Calculated properties

compound; space group; system; method; remark; result
wurtzite ZnO; P63mc; N on O's site, neutral, 1 unpaired electron, 1e20 defects/cm³; PBEsol (partly with r2SCAN force constants) + T-matrix and Boltzmann transport; "the same calculation in r2SCAN missed its lab check; leaves out scattering by the defect's spin or reorientation; the change in the bonds probably reaches beyond the atoms calculated; sensitive to a small gap between the defect's levels"; "mean phonon-defect scattering rate from the force-constant change alone (1.5 THz) 1.2 ns⁻¹; mean phonon-defect scattering rate from the force-constant change alone (2 THz) 3.9 ns⁻¹; mean phonon-defect scattering rate from the force-constant change alone (3 THz) 18 ns⁻¹; mean phonon-defect scattering rate from the force-constant change alone (4 THz) 15 ns⁻¹"
monoclinic gallium oxide; -; substitutional W on the Ga site, octahedral Ga site, charge +2, 1 unpaired electron, no free-carrier scattering, 1e20 defects/cm³; r2SCAN + T-matrix and Boltzmann transport; "this method missed its lab check on dopants that give free carriers; the defect's scattering is probably a little low; leaves out scattering by the defect's spin or reorientation"; "mean phonon-defect scattering rate from the force-constant change alone (1.5 THz) 1.5 ns⁻¹; mean phonon-defect scattering rate from the force-constant change alone (2 THz) 9.4 ns⁻¹; mean phonon-defect scattering rate from the force-constant change alone (3 THz) 79 ns⁻¹; mean phonon-defect scattering rate from the force-constant change alone (4 THz) 67 ns⁻¹; mean phonon-defect scattering rate from the force-constant change alone (6 THz) 64 ns⁻¹"
zinc-blende boron phosphide; No. 216; substitutional Ni on the B site, charge +1, no free-carrier scattering, 1e20 defects/cm³; r2SCAN + T-matrix and Boltzmann transport; "this method missed its lab check on dopants that give free carriers; rough, as its electronic state depends on the k-points"; "mean phonon-defect scattering rate from the force-constant change alone (1.5 THz) 0.75 ns⁻¹; mean phonon-defect scattering rate from the force-constant change alone (2 THz) 2.8 ns⁻¹; mean phonon-defect scattering rate from the force-constant change alone (3 THz) 25 ns⁻¹; mean phonon-defect scattering rate from the force-constant change alone (4 THz) 170 ns⁻¹; mean phonon-defect scattering rate from the force-constant change alone (6 THz) 170 ns⁻¹; mean phonon-defect scattering rate from the force-constant change alone (8 THz) 150 ns⁻¹"
ZnTe (zinc telluride); -; substitutional Ge on the Te site, charge -2, no free-carrier scattering, 1e20 defects/cm³; HSE06 (partly with r2SCAN force constants) + T-matrix and Boltzmann transport; "the same calculation in r2SCAN missed its lab check on dopants that give free carriers; the defect's scattering is probably a little low; the change in the bonds probably reaches beyond the atoms calculated"; "mean phonon-defect scattering rate from the force-constant change alone (0.5 THz) 0.033 ns⁻¹; mean phonon-defect scattering rate from the force-constant change alone (1 THz) 1.7 ns⁻¹; mean phonon-defect scattering rate from the force-constant change alone (1.5 THz) 53 ns⁻¹; mean phonon-defect scattering rate from the force-constant change alone (2 THz) 42 ns⁻¹"
β-silicon nitride; -; substitutional Zn on the Si site, neutral, 2 unpaired electrons, 1e20 defects/cm³; PBEsol (partly with r2SCAN force constants) + T-matrix and Boltzmann transport; "the same calculation in r2SCAN missed its lab check; leaves out scattering by the defect's spin or reorientation; this method makes the pure crystal's conductivity far too high; the force constants are rough; sensitive to a small gap between the defect's levels"; "mean phonon-defect scattering rate from the force-constant change alone (2 THz) 4.7 ns⁻¹; mean phonon-defect scattering rate from the force-constant change alone (3 THz) 45 ns⁻¹; mean phonon-defect scattering rate from the force-constant change alone (4 THz) 57 ns⁻¹; mean phonon-defect scattering rate from the force-constant change alone (6 THz) 270 ns⁻¹; mean phonon-defect scattering rate from the force-constant change alone (8 THz) 200 ns⁻¹; mean phonon-defect scattering rate from the force-constant change alone (12 THz) 140 ns⁻¹"
rutile germanium dioxide; No. 136; substitutional W on the Ge site, charge +1, 1 unpaired electron, no free-carrier scattering, 1e20 defects/cm³; r2SCAN + T-matrix and Boltzmann transport; "this method missed its lab check on dopants that give free carriers; the defect's scattering is probably a little low; leaves out scattering by the defect's spin or reorientation"; "mean phonon-defect scattering rate from the force-constant change alone (1.5 THz) 0.14 ns⁻¹; mean phonon-defect scattering rate from the force-constant change alone (2 THz) 0.36 ns⁻¹; mean phonon-defect scattering rate from the force-constant change alone (3 THz) 1.7 ns⁻¹; mean phonon-defect scattering rate from the force-constant change alone (4 THz) 12 ns⁻¹; mean phonon-defect scattering rate from the force-constant change alone (6 THz) 28 ns⁻¹; mean phonon-defect scattering rate from the force-constant change alone (8 THz) 22 ns⁻¹"
zinc-blende GeSi; -; Au interstitial defect, ordered model, charge +1, no free-carrier scattering, 1e20 defects/cm³; r2SCAN + T-matrix and Boltzmann transport; "this method missed its lab check on dopants that give free carriers; the real, disordered material conducts heat much less well; rough, as an atom is too loosely held to be harmonic"; "mean phonon-defect scattering rate from the force-constant change alone (0.5 THz) 0.012 ns⁻¹; mean phonon-defect scattering rate from the force-constant change alone (1 THz) 0.22 ns⁻¹; mean phonon-defect scattering rate from the force-constant change alone (1.5 THz) 1.6 ns⁻¹; mean phonon-defect scattering rate from the force-constant change alone (2 THz) 17 ns⁻¹; mean phonon-defect scattering rate from the force-constant change alone (3 THz) 87 ns⁻¹; mean phonon-defect scattering rate from the force-constant change alone (4 THz) 94 ns⁻¹"
4H-silicon carbide; No. 186; substitutional Cl on the C site, 4H polytype, hexagonal (h) C site, charge -1, no free-carrier scattering, 1e20 defects/cm³; PBEsol (partly with r2SCAN force constants) + T-matrix and Boltzmann transport; "the same calculation in r2SCAN missed its lab check on dopants that give free carriers; the defect's scattering is probably a little low; from a small supercell, whose images affect the defect strongly"; "mean phonon-defect scattering rate from the force-constant change alone (2 THz) 0.23 ns⁻¹; mean phonon-defect scattering rate from the force-constant change alone (3 THz) 1.6 ns⁻¹; mean phonon-defect scattering rate from the force-constant change alone (4 THz) 7.8 ns⁻¹; mean phonon-defect scattering rate from the force-constant change alone (6 THz) 120 ns⁻¹; mean phonon-defect scattering rate from the force-constant change alone (8 THz) 160 ns⁻¹; mean phonon-defect scattering rate from the force-constant change alone (12 THz) 130 ns⁻¹"
AlN (aluminum nitride); -; Au interstitial defect, charge +1, no free-carrier scattering, 1e20 defects/cm³; HSE06 (partly with r2SCAN force constants) + T-matrix and Boltzmann transport; "the same calculation in r2SCAN missed its lab check on dopants that give free carriers; the defect's scattering is probably a little low; rough, as an atom is too loosely held to be harmonic"; "mean phonon-defect scattering rate from the force-constant change alone (2 THz) 1.0 ns⁻¹; mean phonon-defect scattering rate from the force-constant change alone (3 THz) 10 ns⁻¹; mean phonon-defect scattering rate from the force-constant change alone (4 THz) 120 ns⁻¹; mean phonon-defect scattering rate from the force-constant change alone (6 THz) 140 ns⁻¹; mean phonon-defect scattering rate from the force-constant change alone (8 THz) 160 ns⁻¹; mean phonon-defect scattering rate from the force-constant change alone (12 THz) 220 ns⁻¹"
InN (indium nitride); -; substitutional Ti on the In site, charge +1, no free-carrier scattering, 1e20 defects/cm³; HSE06 (partly with r2SCAN force constants) + T-matrix and Boltzmann transport; "the same calculation in r2SCAN missed its lab check on dopants that give free carriers; the defect's scattering is probably a little low; from a small supercell, whose images affect the defect strongly"; "mean phonon-defect scattering rate from the force-constant change alone (0.5 THz) 0.0024 ns⁻¹; mean phonon-defect scattering rate from the force-constant change alone (1 THz) 0.053 ns⁻¹; mean phonon-defect scattering rate from the force-constant change alone (1.5 THz) 0.39 ns⁻¹; mean phonon-defect scattering rate from the force-constant change alone (2 THz) 1.7 ns⁻¹; mean phonon-defect scattering rate from the force-constant change alone (3 THz) 19 ns⁻¹; mean phonon-defect scattering rate from the force-constant change alone (4 THz) 34 ns⁻¹"
ZnInGaO₄ (indium gallium zinc oxide); No. 160; substitutional B on the O site, ordered model, (3 Ga + 1 Zn)-coordinated O site, charge +3, B relaxed off the site, like an interstitial beside a vacancy, no free-carrier scattering, 1e20 defects/cm³; r2SCAN + T-matrix and Boltzmann transport; "this method missed its lab check on dopants that give free carriers; the defect's scattering is probably a little low; the real, disordered material conducts heat much less well; its structure depends on the supercell's size"; "mean phonon-defect scattering rate from the force-constant change alone (0.5 THz) 0.17 ns⁻¹; mean phonon-defect scattering rate from the force-constant change alone (1 THz) 3.1 ns⁻¹; mean phonon-defect scattering rate from the force-constant change alone (1.5 THz) 21 ns⁻¹; mean phonon-defect scattering rate from the force-constant change alone (2 THz) 83 ns⁻¹; mean phonon-defect scattering rate from the force-constant change alone (3 THz) 140 ns⁻¹; mean phonon-defect scattering rate from the force-constant change alone (4 THz) 160 ns⁻¹"
cubic boron arsenide; -; substitutional Y on the B site, charge +2, Y relaxed off the site, no free-carrier scattering, 1e20 defects/cm³; r2SCAN + T-matrix and Boltzmann transport; "this method missed its lab check on dopants that give free carriers; rough, as its electronic state depends on the k-points; sensitive to a small gap between the defect's levels"; "mean phonon-defect scattering rate from the force-constant change alone (1.5 THz) 3.1 ns⁻¹; mean phonon-defect scattering rate from the force-constant change alone (2 THz) 27 ns⁻¹; mean phonon-defect scattering rate from the force-constant change alone (3 THz) 64 ns⁻¹; mean phonon-defect scattering rate from the force-constant change alone (4 THz) 140 ns⁻¹; mean phonon-defect scattering rate from the force-constant change alone (6 THz) 98 ns⁻¹; mean phonon-defect scattering rate from the force-constant change alone (8 THz) 100 ns⁻¹"
monoclinic hafnium oxide; -; substitutional Ni on the Hf site, charge -2, 2 unpaired electrons, no free-carrier scattering, 1e20 defects/cm³; PBEsol (partly with r2SCAN force constants) + T-matrix and Boltzmann transport; "the same calculation in r2SCAN missed its lab check on dopants that give free carriers; the defect's scattering is probably a little low; leaves out scattering by the defect's spin or reorientation; the host's anharmonic force constants fit less well than usual"; "mean phonon-defect scattering rate from the force-constant change alone (1.5 THz) 25 ns⁻¹; mean phonon-defect scattering rate from the force-constant change alone (2 THz) 79 ns⁻¹; mean phonon-defect scattering rate from the force-constant change alone (3 THz) 74 ns⁻¹; mean phonon-defect scattering rate from the force-constant change alone (4 THz) 64 ns⁻¹; mean phonon-defect scattering rate from the force-constant change alone (6 THz) 81 ns⁻¹; mean phonon-defect scattering rate from the force-constant change alone (8 THz) 79 ns⁻¹"
GaP (gallium phosphide); -; substitutional Cr on the Ga site, charge -1, 4 unpaired electrons, no free-carrier scattering, 1e20 defects/cm³; r2SCAN + T-matrix and Boltzmann transport; "this method missed its lab check on dopants that give free carriers; the defect's scattering is probably a little low; leaves out scattering by the defect's spin or reorientation; rough, as its electronic state depends on the k-points"; "mean phonon-defect scattering rate from the force-constant change alone (0.5 THz) 1.0 ns⁻¹; mean phonon-defect scattering rate from the force-constant change alone (1 THz) 77 ns⁻¹; mean phonon-defect scattering rate from the force-constant change alone (1.5 THz) 200 ns⁻¹; mean phonon-defect scattering rate from the force-constant change alone (2 THz) 140 ns⁻¹; mean phonon-defect scattering rate from the force-constant change alone (3 THz) 69 ns⁻¹"
wurtzite GaN; P63mc; La on Ga's site, charge +1, 1 unpaired electron, no free-carrier scattering, 1e20 defects/cm³; r2SCAN + T-matrix and Boltzmann transport; "this method missed its lab check on dopants that give free carriers; the defect's scattering is probably a little low; leaves out scattering by the defect's spin or reorientation; rough, as its electronic state depends on the k-points; sensitive to a small gap between the defect's levels"; "mean phonon-defect scattering rate from the force-constant change alone (1 THz) 1.0 ns⁻¹; mean phonon-defect scattering rate from the force-constant change alone (1.5 THz) 13 ns⁻¹; mean phonon-defect scattering rate from the force-constant change alone (2 THz) 200 ns⁻¹; mean phonon-defect scattering rate from the force-constant change alone (3 THz) 140 ns⁻¹; mean phonon-defect scattering rate from the force-constant change alone (4 THz) 69 ns⁻¹; mean phonon-defect scattering rate from the force-constant change alone (6 THz) 57 ns⁻¹"